Simulation summary

A (210)-oriented surface of SnRu (space group P2_13) was studied in r2SCAN meta-GGA, where its vacuum work function equals 4.49 eV.
Within r2SCAN meta-GGA, a (211)-oriented surface of Pd4SrSb2 (space group P4_2/mnm) is found to have a vacuum work function of 4.03 eV.
A (10-10)-oriented surface of InNi5La (space group P6_3/mmc) was studied in r2SCAN meta-GGA, where its vacuum work function equals 4.16 eV.
A (201)-oriented surface of ThTb3N4 (space group Cmmm) was studied in r2SCAN meta-GGA, where its vacuum work function equals 1.59 eV.
Within r2SCAN meta-GGA, a (103)-oriented surface of Sn2Mg6La (space group P4/mmm) is found to have a vacuum work function of 3.64 eV.
A (11-23)-oriented surface of Mo6Nb (space group R-3m) was studied in r2SCAN meta-GGA, where its vacuum work function equals 4.01 eV.
A (11-20)-oriented surface of Zn3Cu2Ce (space group P6/mmm) was studied in r2SCAN meta-GGA, where its vacuum work function equals 3.75 eV.
A (20-1)-oriented surface of CuNi6Zr2 (space group C2/m) (spin-paired calculation) was studied in r2SCAN meta-GGA, where its vacuum work function equals 4.18 eV.
Within r2SCAN meta-GGA, a (130)-oriented surface of Co5Mg2B4 (space group Fmmm) is found to have a vacuum work function of 3.96 eV.
Within DFT (PBEsol), a (131)-oriented surface of CuRh2Pr2 (space group Cmce) is found to have a vacuum work function of 3.33 eV.
A (4-3-11)-oriented surface of MoV6 (space group R-3) was studied in r2SCAN meta-GGA, where its vacuum work function equals 3.66 eV.
The (110) surface of alpha-WB (space group I41/amd) was studied in r2SCAN meta-GGA, where its vacuum work function equals 4.72 eV.
A (100)-oriented surface of Mo3W2Si3 (space group Ibam) was studied in r2SCAN meta-GGA, where its vacuum work function equals 4.35 eV.
A (221)-oriented surface of Sn3Yb (space group Pm-3m) was studied in r2SCAN meta-GGA, where its vacuum work function equals 3.82 eV.
Within r2SCAN+rVV10, the (103) surface of PrCu2Sn2 (space group I4/mmm) is found to have a vacuum work function of 4.08 eV.
A (10-13)-oriented surface of ScDy2 (space group P6_3/mmc) was studied in r2SCAN+rVV10, where its vacuum work function equals 3.21 eV.
A (101)-oriented surface of In2Ir2Sr (space group I4/mmm) was studied in r2SCAN+rVV10, where its vacuum work function equals 2.99 eV.
A (0001)-oriented surface of PtTe (space group R-3m) was studied in r2SCAN+D4, where its vacuum work function equals 4.72 eV.
The (0001) surface of Ca5CuSi3 (space group P63/mcm) was studied in r2SCAN meta-GGA, where its vacuum work function equals 2.72 eV.
Within r2SCAN meta-GGA, the (001) surface of BaZn2Ge2 (space group I4/mmm) is found to have a vacuum work function of 2.29 eV.
The (111) surface of LaCuAl6 (space group P4/mmm) was studied in r2SCAN meta-GGA, where its vacuum work function equals 4.13 eV.
Within r2SCAN+rVV10, a (102)-oriented surface of Ru2Ta (space group I4/mmm) is found to have a vacuum work function of 4.71 eV.
Within r2SCAN meta-GGA, a (111)-oriented surface of Ni6Sc12Si (space group Im-3) is found to have a vacuum work function of 3.54 eV.
A (105)-oriented surface of Sc3GeSe2 (space group Immm) was studied in r2SCAN meta-GGA, where its vacuum work function equals 3.28 eV.
Within r2SCAN meta-GGA, a (107)-oriented surface of Pt2Pd3 (space group I4/mmm) is found to have a vacuum work function of 5.25 eV.
Within r2SCAN meta-GGA, a (10-11)-oriented surface of Co15Mn2La2 (space group R-3m) is found to have a vacuum work function of 3.30 eV.
A (10-13)-oriented surface of Ti3Hf2N4 (space group P-3m1) was studied in r2SCAN meta-GGA, where its vacuum work function equals 2.89 eV.
Within r2SCAN meta-GGA, a (001)-oriented surface of TaTi4N4 (space group I4/m) is found to have a vacuum work function of 2.93 eV.
Within r2SCAN meta-GGA, the (010) surface of MgIrIn2 (space group Cmcm) is found to have a vacuum work function of 3.14 eV.
A (10-3)-oriented surface of Ti3LiO6 (space group C2/m) was studied in r2SCAN meta-GGA, where its vacuum work function equals 3.23 eV.
Within r2SCAN meta-GGA, a (0001)-oriented surface of NiCo3 (space group P6_3/mmc) is found to have a vacuum work function of 4.93 eV.
A (102)-oriented surface of Ga10NiY3 (space group Pmmm) (spin-paired calculation) was studied in r2SCAN meta-GGA, where its vacuum work function equals 3.83 eV.